Relaxed structures from a DFT study of Bi on As's site at the As core of the Frank partial of vacancy type in GaAs (F-43m)

They can include metastable forms and reference structures, such as a clean host or a free molecule. Learned potentials proposed many of the starting structures, and made any amorphous part.

The defect in the dipole's cell (As307BiGa308, charge +1, net moment 0.9 μB), relaxed in r2SCAN:
616
Lattice="21.3215 -21.2769 -1.8854 20.0624 21.2769 1.9412 0 0 16.0337" pbc="T T T"
Ga 10.269 -3.692 -0.081
Ga 23.97 -14.356 0.044
As 23.999 -11.892 0.047
Ga 26.329 -11.073 0.029
As 26.306 -8.606 0.039
As 19.39 -8.515 0.046
Ga 21.714 -7.773 0.046
Ga 28.532 -7.592 0.031
Ga 14.822 -7.412 0.033
Ga 7.861 -6.672 0.028
As 21.714 -5.326 0.036
As 28.499 -5.188 0.033
As 14.85 -4.979 0.022
Ga 24.014 -4.56 0.037
Ga 17.197 -4.353 0.031
As 7.9 -4.207 0.016
Ga 30.55 -3.879 0.048
Ga 3.353 -2.996 0.019
As 24.108 -2.124 0.025
As 17.254 -1.932 0.035
Ga 29.53 -1.691 0.027
Ga 19.568 -1.185 0.031
Ga 26.364 -1.221 0.014
Ga 12.685 -0.853 0.004
As 3.492 -0.518 0.034
As 37.717 -0.358 0.041
As 19.114 -18.351 0.08
Ga 21.501 -17.591 0.08
As 21.605 -15.129 0.059
Ga 16.957 -14.116 0.065
As 17.014 -11.652 0.055
Ga 19.362 -10.966 0.055
Ga 12.439 -10.425 0.062
As 12.453 -7.972 0.066
As 33.074 -7.429 0.074
Ga 35.282 -6.247 0.074
As 35.285 -3.725 0.06
Ga 37.647 -2.852 0.056
As 12.759 1.442 0.759
As 11.542 4.746 1.639
Ga 13.943 5.252 1.944
As 15.934 -8.285 2.049
Ga 25.165 -7.79 2.047
As 8.964 -7.59 2.038
Ga 18.282 -7.642 2.05
Ga 11.314 -6.99 2.039
As 25.153 -5.335 2.041
As 18.302 -5.203 2.04
As 11.329 -4.506 2.03
Ga 20.617 -4.471 2.041
Ga 27.4 -4.384 2.04
Ga 13.741 -4.161 2.043
As 4.506 -3.862 2.022
Ga 6.893 -3.199 2.038
As 20.694 -2.033 2.029
As 27.723 -1.955 2.033
As 13.719 -1.769 2.044
Ga 23.001 -1.261 2.031
Ga 16.086 -1.092 2.012
As 7.167 -0.69 2.048
As 34.075 -0.299 2.036
Ga 4.811 0.29 2.002
Ga 38.958 0.448 2.042
Ga 31.881 0.989 2.02
As 22.987 1.167 2.017
As 16.254 1.305 2.007
Ga 25.293 1.947 2.016
Ga 18.521 2.09 2.006
As 4.961 2.791 1.977
As 32.16 3.47 2.009
Ga 7.364 3.562 2.011
Ga 34.547 4.023 2.013
As 25.297 4.352 2.005
As 18.504 4.519 1.984
Ga 27.645 4.914 2.004
Ga 20.802 5.294 1.992
As 7.307 6.144 2.011
As 34.66 6.507 2
As 27.728 7.346 1.992
As 14.097 7.664 2.008
As 20.843 7.731 1.983
Ga 30.108 7.848 1.995
Ga 23.159 8.465 1.985
Ga 16.341 8.587 2.006
As 9.514 10.075 1.989
As 30.13 10.303 1.985
As 23.187 10.906 1.976
As 16.318 11.03 1.977
Ga 11.693 11.349 1.987
Ga 25.528 11.58 1.977
Ga 18.622 11.859 1.976
As 25.56 14.024 1.965
As 18.643 14.314 1.961
Ga 20.981 15.087 1.963
As 21.045 17.544 1.951
As 22.682 -18.42 2.088
Ga 17.946 -17.499 2.083
As 25.089 -15.161 2.084
As 18.076 -15.023 2.068
Ga 20.44 -14.291 2.066
Ga 27.412 -14.3 2.099
As 20.499 -11.828 2.059
As 27.481 -11.788 2.072
As 13.559 -11.352 2.056
Ga 22.839 -11.066 2.056
Ga 15.914 -10.735 2.058
Ga 29.656 -10.53 2.092
As 22.855 -8.606 2.05
As 29.74 -8.081 2.074
Ga 31.886 -6.752 2.073
As 31.881 -4.235 2.058
Ga 34.064 -2.915 2.055
Ga 9.321 7.614 2.227
As 12.596 1.686 3.256
Ga 14.954 2.104 3.887
As 17.505 17.591 3.948
Ga 19.875 18.387 3.95
As 19.972 20.863 3.936
Ga 12.446 -10.411 4.043
As 12.458 -7.957 4.02
Ga 7.872 -6.656 4.045
As 21.719 -5.329 4.047
Ga 17.196 -4.336 4.039
As 7.92 -4.183 4.047
Ga 3.356 -2.97 4.014
As 24.108 -2.131 4.042
As 17.246 -1.914 4.011
Ga 29.526 -1.691 4.013
Ga 19.561 -1.177 4.017
Ga 26.364 -1.229 4.045
Ga 12.716 -0.64 4.016
As 3.503 -0.485 3.985
As 37.716 -0.358 4.045
Ga 1.164 0.385 3.982
As 30.543 0.493 4.03
Ga 35.369 0.516 4.031
As 26.399 1.149 4.032
As 19.553 1.255 4.04
Ga 21.854 2.009 4.017
As 8.59 2.822 4.01
As 35.624 3.043 4.022
Ga 3.75 3.64 3.978
As 28.737 4.108 4.027
Ga 10.754 4.358 4
As 21.9 4.442 4.003
As 15.096 4.511 3.955
Ga 31.127 4.469 4.025
Ga 24.209 5.183 4.021
Ga 17.371 5.342 3.977
As 31.218 6.925 4.004
Ga 33.585 7.466 4.008
As 24.271 7.611 3.99
As 17.459 7.775 3.999
Ga 12.809 8.237 3.99
Ga 26.614 8.259 3.975
Ga 19.751 8.578 3.998
As 12.88 10.697 3.988
As 26.646 10.692 3.975
As 19.759 11.025 3.981
Ga 29.022 11.229 3.986
Ga 15.123 11.766 3.977
Ga 22.083 11.784 3.98
As 15.148 14.248 3.962
As 22.125 14.239 3.968
Ga 24.479 14.946 3.973
Ga 17.469 15.121 3.962
As 19.111 -18.353 4.091
Ga 21.497 -17.595 4.095
As 21.575 -15.132 4.086
Ga 23.922 -14.354 4.094
Ga 16.96 -14.121 4.072
As 23.972 -11.89 4.077
As 17.02 -11.657 4.061
Ga 19.369 -10.969 4.067
Ga 26.285 -11.049 4.083
As 26.289 -8.588 4.069
As 19.395 -8.517 4.055
Ga 21.72 -7.777 4.058
Ga 28.505 -7.56 4.086
Ga 14.826 -7.4 4.061
As 33.071 -7.422 4.078
Ga 35.282 -6.247 4.075
As 28.485 -5.164 4.063
As 14.851 -4.966 4.062
Ga 24.021 -4.568 4.051
Ga 30.548 -3.879 4.066
As 35.283 -3.725 4.058
Ga 10.281 -3.629 4.126
Ga 37.644 -2.852 4.062
Ga 8.34 0.214 4.11
As 10.676 6.925 4.08
As 10.387 -1.196 4.755
Ga 28.617 1.818 4.787
As 8.985 -7.593 6.042
Ga 11.368 -7.1 6.046
As 18.297 -5.205 6.043
As 11.414 -4.667 6.034
Ga 20.611 -4.474 6.046
Ga 13.743 -4 6.035
As 4.487 -3.852 6.021
Ga 6.853 -3.148 6.024
As 20.662 -2.038 6.034
As 13.85 -1.546 6.021
Ga 22.975 -1.27 6.038
Ga 16.201 -1.03 6.025
As 6.955 -0.597 6.012
As 34.134 -0.332 6.045
Ga 4.68 0.344 6.004
Ga 31.941 0.869 6.032
As 22.94 1.157 6.02
As 16.028 1.373 6.008
Ga 25.218 1.909 6.021
Ga 18.365 2.109 6.013
As 4.941 2.829 5.987
As 32.159 3.406 6.018
As 11.98 3.567 5.997
Ga 7.344 3.665 5.989
Ga 34.534 4.013 6.025
As 25.332 4.336 6.009
As 18.479 4.533 5.999
Ga 27.667 5.048 6.008
Ga 13.884 5.092 5.99
Ga 20.788 5.284 6.004
As 7.32 6.223 5.975
As 34.662 6.499 6.014
As 27.716 7.445 5.998
As 14.007 7.534 5.973
Ga 9.432 7.623 5.983
As 20.866 7.725 5.995
Ga 30.114 7.867 6.002
Ga 16.26 8.523 5.984
Ga 23.176 8.472 5.996
As 9.511 10.088 5.979
As 30.14 10.319 5.992
As 23.198 10.912 5.984
As 16.291 10.983 5.977
Ga 11.672 11.364 5.977
Ga 25.542 11.571 5.987
Ga 18.6 11.84 5.978
As 25.574 14.024 5.978
As 18.634 14.301 5.966
Ga 20.976 15.087 5.967
As 21.047 17.548 5.954
As 22.685 -18.419 6.105
Ga 17.945 -17.499 6.094
As 25.115 -15.158 6.1
As 18.07 -15.021 6.085
Ga 20.431 -14.29 6.094
Ga 27.451 -14.3 6.098
As 20.498 -11.828 6.079
As 27.484 -11.792 6.096
As 13.549 -11.331 6.06
Ga 22.838 -11.063 6.09
Ga 15.913 -10.752 6.064
Ga 29.672 -10.572 6.117
As 22.854 -8.603 6.072
As 15.939 -8.309 6.052
As 29.75 -8.113 6.09
Ga 25.164 -7.789 6.084
Ga 18.281 -7.643 6.056
Ga 31.886 -6.761 6.086
As 25.154 -5.333 6.065
Ga 27.402 -4.383 6.079
As 31.883 -4.239 6.07
Ga 34.079 -2.936 6.064
As 27.741 -1.956 6.056
Ga 38.965 0.445 6.051
As 10.385 -1.195 7.286
Ga 28.616 1.82 7.26
Ga 10.28 -3.626 7.935
Ga 8.34 0.22 7.91
As 10.666 6.941 7.896
As 19.997 20.869 7.943
Ga 14.823 -7.403 8.038
Ga 7.872 -6.655 8.033
As 14.849 -4.968 8.013
Ga 17.195 -4.337 8.042
As 7.919 -4.183 8.006
Ga 3.36 -2.969 8.025
As 24.105 -2.123 8.043
As 17.245 -1.915 8.045
Ga 19.56 -1.177 8.045
Ga 26.361 -1.22 8.039
Ga 12.716 -0.646 8.02
As 3.505 -0.484 8.027
Ga 1.166 0.385 8.018
As 30.539 0.495 8.031
As 26.397 1.157 8.019
As 19.554 1.254 7.992
Ga 21.855 2.009 8.019
As 8.593 2.834 7.977
As 35.625 3.039 8.03
Ga 3.754 3.643 7.994
As 28.737 4.115 7.996
Ga 10.738 4.407 7.959
As 21.901 4.442 8.008
As 15.105 4.501 8.023
Ga 31.128 4.47 8.005
Ga 24.211 5.183 7.994
Ga 17.377 5.341 8.019
As 31.218 6.926 8.005
Ga 33.581 7.48 8.011
As 24.277 7.611 8.002
As 17.448 7.773 7.979
Ga 12.814 8.227 7.954
Ga 26.618 8.258 8.02
Ga 19.744 8.578 7.985
As 12.877 10.689 7.964
As 26.648 10.69 8
As 19.757 11.025 7.981
Ga 29.022 11.229 7.995
Ga 15.117 11.765 7.972
Ga 22.083 11.785 7.984
As 15.146 14.25 7.965
As 22.122 14.241 7.972
Ga 24.474 14.952 7.972
Ga 17.469 15.124 7.967
As 17.508 17.595 7.954
Ga 19.882 18.393 7.956
As 19.112 -18.351 8.101
Ga 21.499 -17.592 8.106
As 21.597 -15.13 8.1
Ga 23.959 -14.356 8.115
Ga 16.956 -14.117 8.087
As 23.998 -11.892 8.102
As 17.015 -11.654 8.074
Ga 26.329 -11.071 8.132
Ga 19.362 -10.965 8.078
Ga 12.44 -10.419 8.073
As 26.307 -8.605 8.095
As 19.39 -8.514 8.064
As 12.455 -7.963 8.074
Ga 21.713 -7.771 8.071
Ga 28.537 -7.604 8.123
As 33.075 -7.443 8.083
Ga 35.28 -6.256 8.084
As 21.713 -5.324 8.055
As 28.503 -5.196 8.085
Ga 24.012 -4.559 8.062
Ga 30.55 -3.881 8.081
As 35.284 -3.731 8.074
Ga 37.644 -2.855 8.071
Ga 29.53 -1.693 8.052
As 37.715 -0.36 8.057
Ga 35.369 0.513 8.057
Ga 14.968 2.096 8.129
As 12.611 1.688 8.763
Ga 9.445 7.561 9.867
As 8.964 -7.59 10.044
Ga 11.314 -6.99 10.048
As 18.298 -5.201 10.048
As 11.329 -4.507 10.035
Ga 13.74 -4.16 10.029
As 4.506 -3.863 10.024
Ga 6.892 -3.201 10.01
As 20.69 -2.029 10.04
As 13.721 -1.767 10.001
Ga 22.997 -1.256 10.046
Ga 16.09 -1.092 10.041
As 7.167 -0.693 9.973
Ga 4.813 0.29 10.009
Ga 31.882 0.988 10.038
As 22.985 1.17 10.027
As 16.263 1.305 10.018
Ga 25.291 1.951 10.03
Ga 18.529 2.09 10.024
As 4.965 2.792 9.999
As 32.161 3.469 10.026
Ga 7.367 3.571 9.973
Ga 34.547 4.022 10.031
As 25.297 4.356 10.016
As 18.51 4.519 10.018
Ga 27.646 4.915 10.018
Ga 13.995 5.261 10.037
Ga 20.808 5.295 10.016
As 7.359 6.15 9.965
As 34.659 6.506 10.019
As 27.73 7.347 10.01
As 14.082 7.666 9.952
As 20.853 7.733 9.996
Ga 30.111 7.848 10.011
Ga 23.167 8.47 10
Ga 16.333 8.589 9.972
As 9.539 10.025 9.998
As 30.134 10.304 10
As 23.194 10.912 9.99
As 16.312 11.029 9.977
Ga 11.693 11.333 9.972
Ga 25.535 11.589 9.991
Ga 18.62 11.861 9.981
As 25.571 14.036 9.977
As 18.644 14.316 9.972
Ga 20.985 15.095 9.975
As 21.051 17.554 9.963
As 22.693 -18.426 10.108
Ga 17.944 -17.501 10.103
As 25.169 -15.18 10.114
As 18.072 -15.024 10.092
Ga 27.545 -14.365 10.11
Ga 20.435 -14.292 10.098
As 20.493 -11.828 10.085
As 27.562 -11.846 10.131
As 13.556 -11.352 10.068
Ga 22.831 -11.062 10.092
Ga 15.91 -10.734 10.071
As 22.851 -8.602 10.077
As 15.931 -8.284 10.056
As 29.794 -8.204 10.112
Ga 25.161 -7.784 10.087
Ga 18.278 -7.639 10.063
Ga 31.889 -6.783 10.094
As 25.151 -5.33 10.068
Ga 20.612 -4.467 10.055
Ga 27.398 -4.378 10.074
As 31.891 -4.258 10.075
Ga 34.064 -2.924 10.071
As 27.721 -1.951 10.057
As 34.074 -0.304 10.052
Ga 38.958 0.448 10.057
Ga 29.817 -10.699 10.237
As 11.587 4.726 10.355
As 12.776 1.437 11.25
As 10.892 6.78 11.647
Ga 15.055 2.123 11.939
Ga 11.009 2.96 11.946
As 19.972 20.864 11.948
As 12.455 -7.965 12.03
Ga 7.862 -6.675 12.05
As 7.902 -4.208 12.038
Ga 3.35 -2.996 12.02
As 17.255 -1.93 12.025
Ga 29.534 -1.697 12.031
Ga 19.569 -1.183 12.035
Ga 12.687 -0.854 12.038
As 3.489 -0.519 11.978
Ga 1.163 0.379 11.994
As 30.543 0.491 12.046
Ga 35.369 0.514 12.047
As 26.397 1.156 12.046
Ga 21.866 2.009 12.034
As 8.533 2.511 11.969
As 35.623 3.042 12.04
Ga 3.769 3.617 12.003
As 28.737 4.108 12.043
As 21.914 4.442 12.019
As 15.116 4.518 12.04
Ga 31.126 4.47 12.041
Ga 24.22 5.186 12.036
Ga 17.404 5.345 12.025
As 31.217 6.925 12.022
Ga 33.582 7.466 12.023
As 24.271 7.613 12.008
As 17.45 7.778 11.984
Ga 12.896 8.295 11.953
Ga 26.613 8.261 11.992
Ga 19.747 8.578 11.999
As 12.886 10.738 11.993
As 26.646 10.693 11.99
As 19.754 11.025 11.99
Ga 29.022 11.229 11.998
Ga 15.132 11.774 11.98
Ga 22.08 11.784 11.992
As 22.124 14.238 11.98
As 15.155 14.253 11.973
Ga 24.478 14.944 11.982
Ga 17.474 15.125 11.974
As 17.507 17.593 11.962
Ga 19.876 18.388 11.963
As 19.116 -18.353 12.108
Ga 21.504 -17.599 12.111
As 21.603 -15.136 12.1
Ga 23.966 -14.364 12.102
Ga 16.952 -14.119 12.09
As 23.992 -11.898 12.092
As 17.01 -11.654 12.077
Ga 26.318 -11.08 12.096
Ga 19.357 -10.965 12.083
Ga 12.444 -10.417 12.056
As 26.308 -8.61 12.083
As 19.386 -8.515 12.07
Ga 21.709 -7.771 12.074
Ga 28.538 -7.598 12.09
Ga 14.823 -7.408 12.068
As 33.096 -7.417 12.093
Ga 35.294 -6.24 12.089
As 21.71 -5.324 12.061
As 28.501 -5.193 12.072
As 14.85 -4.975 12.055
Ga 24.01 -4.557 12.066
Ga 17.197 -4.35 12.053
Ga 30.553 -3.885 12.077
Ga 10.271 -3.697 12.143
As 35.29 -3.721 12.073
Ga 37.65 -2.848 12.078
As 24.104 -2.122 12.056
Ga 26.36 -1.22 12.06
As 37.718 -0.355 12.062
Ga 8.227 0.025 12.1
As 19.568 1.248 12.052
As 10.346 -1.278 12.774
Ga 28.617 1.819 12.801
Ga 9.932 5.958 13.772
As 7.427 5.884 13.949
Ga 29.812 -10.671 13.995
As 4.454 -3.894 14.038
Ga 6.822 -3.245 14.041
As 13.866 -1.631 14.04
Ga 16.215 -1.072 14.044
As 6.89 -0.738 14.028
Ga 4.632 0.251 14.02
Ga 31.941 0.87 14.047
As 22.945 1.158 14.039
As 16.071 1.334 14.031
Ga 25.221 1.912 14.039
Ga 18.405 2.097 14.033
As 4.933 2.711 14.002
Ga 7.35 3.398 13.998
As 32.157 3.406 14.035
Ga 34.532 4.014 14.041
As 11.555 4.074 14.001
As 25.337 4.338 14.027
As 18.516 4.523 14.022
Ga 27.67 5.049 14.025
Ga 13.848 5.157 14.013
Ga 20.816 5.285 14.023
As 34.656 6.5 14.031
As 27.713 7.445 14.016
As 14.031 7.593 13.977
As 20.85 7.725 14.009
Ga 30.11 7.868 14.019
Ga 16.295 8.542 13.982
Ga 23.165 8.469 14.011
As 9.805 9.764 14.016
As 30.136 10.319 14.008
As 23.188 10.907 13.999
As 16.293 11 13.992
Ga 11.647 11.375 13.993
Ga 25.534 11.562 14.001
Ga 18.602 11.843 13.992
As 25.563 14.012 13.991
As 18.634 14.303 13.981
Ga 20.974 15.08 13.981
As 21.041 17.54 13.967
As 22.696 -18.425 14.117
Ga 17.945 -17.498 14.108
As 25.196 -15.177 14.08
As 18.071 -15.02 14.095
Ga 27.586 -14.355 14.074
Ga 20.434 -14.291 14.095
As 20.493 -11.827 14.086
As 27.568 -11.837 14.066
As 13.544 -11.332 14.078
Ga 22.831 -11.061 14.086
Ga 15.907 -10.749 14.081
As 22.851 -8.601 14.077
As 15.932 -8.305 14.069
As 29.79 -8.184 14.079
Ga 25.162 -7.784 14.075
As 8.973 -7.6 14.059
Ga 18.276 -7.647 14.073
Ga 11.362 -7.137 14.063
Ga 31.89 -6.774 14.091
As 25.152 -5.329 14.068
As 18.295 -5.211 14.061
As 11.414 -4.714 14.052
Ga 20.608 -4.476 14.064
Ga 27.401 -4.378 14.067
As 31.89 -4.249 14.083
Ga 13.752 -4.073 14.053
Ga 34.08 -2.939 14.08
As 20.667 -2.041 14.052
As 27.741 -1.95 14.057
Ga 22.978 -1.269 14.055
As 34.134 -0.333 14.062
Ga 38.968 0.445 14.067
As 10.342 -1.276 15.301
Ga 28.616 1.822 15.274
Ga 8.224 0.036 15.952
Ga 1.165 0.38 16.039
As 30.539 0.497 16.045
As 19.567 1.246 16.02
As 26.399 1.156 16.036
Ga 21.865 2.006 16.041
As 8.527 2.525 16.043
As 35.624 3.041 16.045
Ga 3.774 3.62 15.997
As 28.736 4.116 16.013
As 21.913 4.44 16.03
As 15.1 4.512 15.993
Ga 31.127 4.471 16.023
Ga 24.219 5.182 16.015
Ga 17.388 5.345 16.01
As 31.215 6.927 16.022
Ga 33.578 7.481 16.028
As 24.268 7.609 16.019
As 17.426 7.777 16.008
Ga 26.611 8.255 16.037
Ga 13.047 8.43 16.017
Ga 19.729 8.571 16.007
As 26.64 10.686 16.017
As 12.929 10.831 15.995
As 19.744 11.017 16
Ga 29.013 11.224 16.013
Ga 15.169 11.826 16.005
Ga 22.07 11.771 16.002
As 22.105 14.222 15.99
As 15.17 14.292 15.987
Ga 24.453 14.921 15.99
Ga 17.489 15.144 15.986
As 17.518 17.608 15.972
Ga 19.89 18.395 15.973
As 20.002 20.869 15.959
Ga 35.37 0.514 16.071
Ga 15.041 2.118 16.117
Ga 11.001 2.995 16.093
Bi 10.75 7.017 16.116
